First-principles data

amorphous-phase InGaZnO₄, In atom (bonded to 5 O; 2.07 Å from the defect) at an O vacancy (charge +2; the missing O was bonded to 1 In and 2 Ga; nearest metals In at 2.1 Å, Ga at 2.6 Å, Ga at 2.7 Å, Ga at 2.8 Å and Zn at 3.0 Å); r2SCAN (remark: such values missed their lab check, which had only other elements; a learned potential made the glass; includes a lasting rearrangement of the glass); quadrupole coupling C_Q of ¹¹⁵In: -176 MHz; field-gradient asymmetry η: 0.87